{"formula": "cubic perovskite CsCdF3", "sg": "Pm-3m", "case": "+2% biaxial strain in the (001) plane, other dimensions held", "xc": "DFT (PBEsol)", "effective mass of electrons [m_0]": 0.40}
{"formula": "Mg2CdZnO4", "sg": "Pm", "case": "+1.6% biaxial strain in the (001) plane, other dimensions held", "xc": "AM05", "effective mass of electrons [m_0]": 0.24}
{"formula": "SnGeSi₂O₈", "sg": "Cmm2", "case": "+0.8% biaxial strain in the (100) plane", "xc": "DFT (PBEsol)", "effective mass of electrons [m_0]": 0.29}
{"formula": "Mo₂S₃Se", "case": "isolated sheet, +1% biaxial strain in its plane", "xc": "DFT (PBEsol)", "effective mass of electrons [m_0]": 0.46}
{"formula": "MgZn4O5", "sg": "R3m", "case": "+1% biaxial strain in the (0001) plane, other dimensions held", "xc": "DFT (r2SCAN)", "effective mass of electrons [m_0]": 0.22}
{"formula": "Cs4NiAs2Cl12", "sg": "R-3m", "xc": "DFT (LDA)", "remark": "doubtful", "effective mass of electrons [m_0]": 3.07}
{"formula": "TiSiO₄", "sg": "I4₁md", "xc": "DFT (PBE)", "effective mass of electrons [m_0]": 1.98}
{"formula": "AuCs", "sg": "Pm-3m", "case": "-2.25% uniaxial strain along [111]", "xc": "DFT (PBE)", "effective mass of electrons [m_0]": 0.26}